First-principles data

Within PBE, a film with its surfaces parallel to the (010) planes of Ga₂Se₃ (approximately 12 Å thick) is found to have an a of 6.774 Å, a b-axis length of 6.810 Å, a mean nearest-neighbor separation of 2.401 Å and a thickness between the outermost atoms of 10.35 Å.